Simulation summary

Formula & Symmetry & Case & Theory & Result \\
\hline
gaseous SiCpF3 & - & - & PBE0-D3(BJ) & shortest Si-C distance, centre to ligand 1.853 Å; largest Si-C separation between central Si and a ligand C 3.522 Å; r(Si-F) between the central atom and the ligand 1.573 Å; intrinsic atomic orbital charge on the central Si 1.95 e; q(Si) of the central atom from Bader analysis 3.21 e \\
gaseous SiEt2⁺ & - & doublet, cation of: diethylsilicon & ωB97X-D3(BJ) & distance from the Si centre to the nearest ligand C atom 1.820 Å; maximum centre-to-ligand Si–C distance 1.855 Å; C–Si–C angle 121 degrees \\
gaseous SiMe2(OiPr)⁻ & - & singlet, anion of: isopropoxodimethylsilicon & ωB97X-D3(BJ) & distance from the Si centre to the nearest ligand C atom 1.936 Å; maximum centre-to-ligand Si–C distance 1.947 Å; silicon–oxygen distance 1.759 Å; C–Si–C angle 96 degrees; smallest angle subtended at silicon by its carbon and oxygen neighbours 96 degrees; maximum C-Si-O angle 99 degrees \\
gaseous SiCpMe3⁺ & - & doublet, cation of: (cyclopentadienyl)trimethylsilane & ωB97X-D3(BJ) & distance from the Si centre to the nearest ligand C atom 1.853 Å; maximum centre-to-ligand Si–C distance 3.637 Å; smallest carbon–silicon–carbon angle 113 degrees; widest angle at silicon between two Si–C bonds 114 degrees; min ∠(C–Si–Cp) 83 degrees; maximum C–Si–Cp angle 115 degrees \\
gaseous SiCpMe2⁺ & - & singlet, cation of: (cyclopentadienyl)dimethylsilicon & ωB97X-D3(BJ) & distance from the Si centre to the nearest ligand C atom 1.835 Å; maximum centre-to-ligand Si–C distance 3.064 Å; C–Si–C angle 117 degrees; min ∠(C–Si–Cp) 100 degrees; maximum C–Si–Cp angle 143 degrees \\
SiC (silicon carbide) & F-43m & under [110] uniaxial tensile stress & r²SCAN & smallest silicon–carbon separation at maximum stress between atoms that were neighbours at zero strain 1.85 Å; maximum Si–C bond length at peak stress (bonds as defined in the unstrained crystal) 2.20 Å \\
gaseous SiMe3(vinyl) & - & - & PBE0-D3(BJ) & shortest Si-C distance, centre to ligand 1.869 Å; largest Si-C separation between central Si and a ligand C 1.875 Å; intrinsic atomic orbital charge on the central Si 1.18 e; q(Si) of the central atom from Bader analysis 2.85 e \\
gaseous SiMe2(NHMe)⁻ & - & singlet, anion of: dimethyl(methylamido)silicon & ωB97X-D3(BJ) & distance from the Si centre to the nearest ligand C atom 1.946 Å; maximum centre-to-ligand Si–C distance 1.957 Å; silicon–nitrogen distance 1.820 Å; C–Si–C angle 96 degrees; smallest angle subtended at silicon by its carbon and nitrogen neighbours 99 degrees; maximum C-Si-N angle 102 degrees \\